Computed values

Compound; Space group; Theory; Calculated density [g/cm^3]; Average nearest-neighbor distance [Å]; Lattice parameter a [Å]; Mean distance between the titanium site and the 4 closest atoms [Å]
Ti₂Co; Fm-3m; DFT (PBEsol); 5.484; 2.478; 5.722; 2.478